Calculated properties

* niobium rhenium sulfide NbReS<sub>4</sub> in R3m: r2SCAN+D3(BJ) ΔE<sub>f</sub> -0.87 eV atom⁻¹
* TiMnGaC in P-6m2: WC (remark: doubtful: it includes the strain energy of another functional's geometry) ΔE<sub>f</sub> -0.50 eV atom⁻¹
* potassium magnesium antimonide KMg<sub>4</sub>Sb<sub>3</sub> in R-3m: MACE-MPA-0 (machine-learned potential) ΔE<sub>f</sub> -0.45 eV atom⁻¹
* LiCuSO<sub>4</sub> in I-4: RPA@r2SCAN (remark: doubtful: it includes the strain energy of another functional's geometry) ΔE<sub>f</sub> -1.51 eV atom⁻¹
* MnCo<sub>2</sub>Zn intermetallic in R-3m: MACE-MPA-0 (machine-learned potential) (remark: not the ground state) ΔE<sub>f</sub> -0.02 eV atom⁻¹
* In2AlP3 in C2/m: PET-OMAD-S (machine-learned potential) ΔE<sub>f</sub> -0.05 eV atom⁻¹
* manganese cobalt silicide Mn<sub>5</sub>CoSi<sub>6</sub> in Immm: PBEsol (remark: not the ground state) ΔE<sub>f</sub> -0.34 eV atom⁻¹
* Hf<sub>4</sub>Se<sub>5</sub>S<sub>3</sub> in Pm, Pm ordering, 33% unlike pairs: rVV10 ΔE<sub>f</sub> -1.43 eV atom⁻¹
* Sc<sub>4</sub>AgNi<sub>2</sub>Zn intermetallic in R-3m: PBEsol ΔE<sub>f</sub> -0.38 eV atom⁻¹
* hafnium titanium nitride HfTi<sub>2</sub>N in Cmmm: LDA (remark: doubtful: it includes the strain energy of another functional's geometry) ΔE<sub>f</sub> -1.20 eV atom⁻¹
* Pd5Cu4 in I4/mmm: PET-MAD-S 1.6 (machine-learned potential) ΔE<sub>f</sub> -0.09 eV atom⁻¹
* barium cobalt zinc nitride Ba<sub>2</sub>CoZnN in P4/mmm: SCAN+rVV10 ΔE<sub>f</sub> -0.34 eV atom⁻¹
* gold zinc germanide Au<sub>4</sub>Zn<sub>4</sub>Ge in I4/mmm: LDA ΔE<sub>f</sub> -0.09 eV atom⁻¹
* CrFe<sub>3</sub> intermetallic in P-6m2: PBEsol ΔE<sub>f</sub> 0.07 eV atom⁻¹
* Zr3P in I-4: BEEF-vdW ΔE<sub>f</sub> -0.84 eV atom⁻¹
* La<sub>4</sub>GePTe<sub>2</sub> in Imma, Imma ordering, 46% unlike pairs: HSE06 (remark: doubtful: it includes the strain energy of another functional's geometry) ΔE<sub>f</sub> -1.70 eV atom⁻¹
* ruthenium aluminum phosphide Ru<sub>6</sub>Al<sub>5</sub>P in Immm: r2SCAN ΔE<sub>f</sub> -0.72 eV atom⁻¹
* Hg<sub>2</sub>Mg<sub>2</sub>S<sub>3</sub>Te in Cm: SevenNet-l3i5 (machine-learned potential) ΔE<sub>f</sub> -0.65 eV atom⁻¹
* OsSnPb intermetallic in Ima2: r2SCAN (remark: doubtful: it includes the strain energy of another functional's geometry) ΔE<sub>f</sub> 0.40 eV atom⁻¹
* Ni9SbSn2 in P4/mmm: PBEsol ΔE<sub>f</sub> -0.23 eV atom⁻¹
* palladium silver antimonide PdAgSb<sub>4</sub> in P4/mmm: HSE06 (remark: doubtful: it includes the strain energy of another functional's geometry) ΔE<sub>f</sub> -0.09 eV atom⁻¹
* KLi3H4Se4 in P2: r2SCAN ΔE<sub>f</sub> -0.72 eV atom⁻¹
* ZrNH in P4<sub>2</sub>22: PBEsol ΔE<sub>f</sub> -1.01 eV atom⁻¹
* Zn<sub>2</sub>HgN<sub>6</sub>F<sub>6</sub> in C2/m: rVV10 ΔE<sub>f</sub> -1.22 eV atom⁻¹
* Ag<sub>2</sub>Ga<sub>2</sub>STe<sub>3</sub> in P1, P1 ordering, 58% unlike pairs: PET-OMAD-S (machine-learned potential) ΔE<sub>f</sub> -0.23 eV atom⁻¹
* cyanobenzene in Pc: rVV10 ΔE<sub>f</sub> 0.10 eV atom⁻¹
* copper indium aluminum selenide Cu<sub>2</sub>InAlSe<sub>4</sub> in Ama2: r2SCAN ΔE<sub>f</sub> -0.62 eV atom⁻¹
* strontium copper nickel fluoride SrCu<sub>2</sub>NiF<sub>8</sub> in P2/m: HSE06 (remark: not the ground state; doubtful: it includes the strain energy of another functional's geometry) ΔE<sub>f</sub> -2.48 eV atom⁻¹
* GaInPAs in I-4m2: PBEsol ΔE<sub>f</sub> -0.24 eV atom⁻¹
* Ag<sub>3</sub>Al<sub>4</sub> intermetallic in R-3m: PET-OMAD-S (machine-learned potential) ΔE<sub>f</sub> -0.06 eV atom⁻¹
* AuIn<sub>2</sub> intermetallic in I4/mcm: r2SCAN ΔE<sub>f</sub> -0.19 eV atom⁻¹; vs experiment: AuIn2 (Fm-3m): formation enthalpy = -18 kcal/mol (298.15 K)
* TaAsTe in P4/nmm: rMS-RPBEl (remark: doubtful: it includes the strain energy of another functional's geometry) ΔE<sub>f</sub> -0.11 eV atom⁻¹